Simulation summary

Task: estimate the transition-state theory on r2SCAN-D4//PBE0-D3(BJ) result for the gas-phase reaction TiHBr3 → TiBr2 + HBr (remark: not checked against measurements; the saddle lies below the separated products; the functionals disagree widely; the program warned about an electronic state; the products need a change of spin).
Answer: log10 of the HPL rate constant k∞ in s⁻¹ at 200 °C -11.8, log10 of the HPL rate constant k∞ in s⁻¹ at 300 °C -7.2 and log10 of the HPL rate constant k∞ in s⁻¹ at 400 °C -4.0